First-principles data

## Y2GeCl2 [R-3m]
r2SCAN with spin–orbit coupling results
electronic band gap at the r2SCAN+SOC level: 0.25 eV

## La4 N2 S2 Se1 [No. 12]
r2SCAN with spin–orbit coupling results
electronic band gap at the r2SCAN+SOC level: 1.22 eV

## AgBiCr4O14 [I4]
r2SCAN with spin–orbit coupling results
electronic band gap at the r2SCAN+SOC level: 1.90 eV

## As1 Ba1 Ca1 Mg1 P1 [No. 36]
r2SCAN with spin–orbit coupling results
electronic band gap at the r2SCAN+SOC level: 1.03 eV